First-principles data

| crystal | case | theory | remark | result |
|---|---|---|---|---|
| MeCp-precovered Rh(111) (1.9 ligands/nm²) with adsorbed (CH₃)₃CNH₂ | periodic surface cell of 1.57 square nanometres | rev-vdW-DF2 | this method missed its lab check on clean surfaces | adsorption energy (negative values indicate binding) -1.25 eV |
| iPrOH adsorbed on fluorinated bixbyite In2O3(111), with 3.4 bridging F per nm² | adsorbed without dissociation, 0.56/nm² | ωB97M-V//r2SCAN+rVV10 | not checked against measurements | E_ads (negative for stable adsorption) -1.46 eV |
| CO on CO-precovered Ir(111) (precoverage 7.8 nm⁻²) | periodic surface cell of 1.03 square nanometres | RPBE//rev-vdW-DF2 | the same calculation in rev-vdW-DF2 missed its lab check on clean surfaces; the layer rearranges into a higher form than its reference, and a lower one may exist | adsorption energy (negative values indicate binding) -0.95 eV; change in adsorption energy relative to the clean surface (positive = weaker binding) 0.84 eV |
| SiH₃(NiPr₂) on W(110) with one threefold-hollow O per two surface W atoms in a (2×1) arrangement | adsorbed without dissociation, 0.88/nm² | rev-vdW-DF2 | not checked against measurements; at best metastable, as a reacted form is lower in r2SCAN+rVV10 | E_ads (negative for stable adsorption) -1.01 eV |
| Si₂Cl₆* on PF₃-precovered Si-terminated t-MoSi₂(112) (3.2 PF₃ per nm²) | periodic surface cell of 1.24 square nanometres | optB88-vdW//rev-vdW-DF2 | the same calculation in rev-vdW-DF2 missed its lab check on clean surfaces; an adsorbed state may be short-lived | adsorption energy (negative values indicate binding) -0.89 eV; change in adsorption energy relative to the clean surface (positive = weaker binding) -0.16 eV |
| SiMe3(NMe2) adsorbed on a free monolayer of MoSe2 | coverage 0.66 per nm², intact | rev-vdW-DF2//r2SCAN+rVV10 | not checked against measurements | E_ads (negative for stable adsorption) -0.51 eV |
| Cl/NiAl(110) (Al/Ni termination, H precoverage 12.8 nm⁻²) | periodic surface cell of 0.94 square nanometres | r2SCAN+rVV10//rev-vdW-DF2 | the same calculation in rev-vdW-DF2 missed its lab check on clean surfaces | adsorption energy (negative values indicate binding) -3.44 eV; change in adsorption energy relative to the clean surface (positive = weaker binding) 0.02 eV |
| F₂ on non-crystalline HfO₂ with 6.7 F per nm² | adsorbed without dissociation, 0.84/nm² | r2SCAN+rVV10 | not checked against measurements; partly dissociated, with a bond stretched by over 18%; one small patch, and a learned potential made the glass; the surface is metastable, as it has a lower form; at best metastable, as a reacted form is lower in r2SCAN+rVV10 | E_ads (negative for stable adsorption) -0.50 eV |
| CO adsorbed on a fluorinated hexagonal La₂O₃(0001) surface carrying 15.0 F atoms per nm² | adsorbed without dissociation, 0.83/nm² | rev-vdW-DF2//r2SCAN+rVV10 | not checked against measurements; one of several forms of this termination; the surface is metastable, as it has a lower form | E_ads (negative for stable adsorption) -0.30 eV |
| acetic acid adsorbed on GaN(10-10), with one NH2 on each top Ga and one H on each top N | adsorbed without dissociation, 1.01/nm² | RPBE-D3//r2SCAN+rVV10 | not checked against measurements; at best metastable, as a reacted form is lower in r2SCAN+rVV10 | E_ads (negative for stable adsorption) -0.72 eV |
| atomic I adsorbed on Al-terminated θ-CuAl2(001) precovered with 6.8 I per nm² | periodic surface cell of 1.46 square nanometres | optB88-vdW//rev-vdW-DF2 | the same calculation in rev-vdW-DF2 missed its lab check on clean surfaces; the surface itself rearranges | adsorption energy (negative values indicate binding) -1.59 eV; change in adsorption energy relative to the clean surface (positive = weaker binding) 1.24 eV |
| EtOH adsorbed on fluorinated anatase TiO2(001), with 4.7 terminal F per nm² | adsorbed without dissociation, 0.78/nm² | rev-vdW-DF2//r2SCAN+rVV10 | not checked against measurements; the real surface's reconstruction is left out | E_ads (negative for stable adsorption) -1.11 eV |
| Ru(EtCp)2 adsorbed on Al-terminated RuAl(100) precovered with 2.5 CH3 per nm² | 1.61 nm² cell | optB88-vdW//rev-vdW-DF2 | the same calculation in rev-vdW-DF2 missed its lab check on clean surfaces | adsorption energy (negative values indicate binding) -1.24 eV; change in adsorption energy relative to the clean surface (positive = weaker binding) -0.36 eV |
| W(CO)₆ on the (101) surface of α-cristobalite SiO₂ carrying 4.9 F atoms per nm² | adsorbed without dissociation, 0.61/nm² | RPBE-D3//r2SCAN+rVV10 | not checked against measurements | E_ads (negative for stable adsorption) -0.45 eV |
| CH₃C(CH₂)CH₃ adspecies on the Al termination of Ni₂Al₃(101̄1) | - | optB88-vdW//rev-vdW-DF2 | the same calculation in rev-vdW-DF2 missed its lab check | adsorption energy (negative values indicate binding) -1.56 eV; E_f (vs. CH₄(g), H₂(g)) 1.71 eV |
| Mo(CH2CHCHCH2)3 adsorbed on Mo(110) | - | RPBE//rev-vdW-DF2 | the same calculation in rev-vdW-DF2 missed its lab check; some starts fell apart, so it may be short-lived | adsorption energy (negative values indicate binding) -3.44 eV |
| NF₃/freestanding 1L-MoS₂ with V_S in the top S plane at a concentration of 1 per 16 sites of that plane | adsorbed without dissociation, 0.72/nm² | RPBE-D3//r2SCAN+rVV10 | not checked against measurements; at best metastable, as a reacted form is lower in r2SCAN+rVV10 | E_ads (negative for stable adsorption) -0.14 eV |
| SiH₄/Mo₃Si(110) (Si termination, CO precoverage 3.0 nm⁻²) | periodic surface cell of 1.35 square nanometres | rev-vdW-DF2 | this method missed its lab check on clean surfaces | adsorption energy (negative values indicate binding) -1.39 eV; change in adsorption energy relative to the clean surface (positive = weaker binding) 0.01 eV |
| PH₃ adsorbed on TiN(111) terminated by a complete F layer on the sites of the next N layer | adsorbed without dissociation, 1.08/nm² | r2SCAN+rVV10 | not checked against measurements; an idealized termination | E_ads (negative for stable adsorption) -0.17 eV |
| Br-precovered (8.8 atoms/nm²), Si-terminated C54-TiSi₂(111) with adsorbed Si₂Cl₆ | periodic surface cell of 1.36 square nanometres | rev-vdW-DF2 | this method missed its lab check on clean surfaces; the surface itself rearranges; the layer rearranges into a lower form than its reference; the search may have missed a lower arrangement of the layer; may include a further rebuilding of the surface; the layer is metastable | adsorption energy (negative values indicate binding) -0.37 eV; change in adsorption energy relative to the clean surface (positive = weaker binding) 0.13 eV |
| RuO₄ on Si-precovered (14.4 Si/nm²) Ru/Si-terminated CsCl-type RuSi(110) | periodic surface cell of 0.97 square nanometres | rev-vdW-DF2 | this method missed its lab check on clean surfaces; the surface itself rearranges; the layer rearranges into a higher form than its reference, and a lower one may exist; it may split as it lands | adsorption energy (negative values indicate binding) -7.97 eV; change in adsorption energy relative to the clean surface (positive = weaker binding) -3.23 eV |
| H2 adsorbed on Ru(10-15) precovered with 1.8 dmbd per nm² | 1.69 nm² cell, dmbd: 2,3-dimethylbutadiene | optB88-vdW//rev-vdW-DF2 | the same calculation in rev-vdW-DF2 missed its lab check on clean surfaces; an adsorbed state may be short-lived; it may split as it lands | adsorption energy (negative values indicate binding) -0.48 eV |
| HI on Si-terminated NbSi₂(101̄2) with 7.8 F atoms per nm² preadsorbed | periodic surface cell of 1.53 square nanometres | optB88-vdW//rev-vdW-DF2 | the same calculation in rev-vdW-DF2 missed its lab check on clean surfaces; the surface itself rearranges; the layer rearranges into a lower form than its reference | adsorption energy (negative values indicate binding) -0.57 eV; change in adsorption energy relative to the clean surface (positive = weaker binding) -0.19 eV |
| SiH₂Cl₂/TaSi₂(101̄2) (Si termination, CH₃ precoverage 7.9 nm⁻²) | periodic surface cell of 1.53 square nanometres | rev-vdW-DF2 | this method missed its lab check on clean surfaces; the surface itself rearranges; an adsorbed state may be short-lived; it may split as it lands; the layer has a lower arrangement that the search missed | adsorption energy (negative values indicate binding) -0.38 eV |